With DFT-PBEsol, we obtain for Pd3Si2 [R-3m] (-2.4% biaxial strain in the (0001) plane) (remark: without LO-TO splitting) a highest phonon wavenumber at q = 0 (without LO–TO splitting) of 397 cm-1.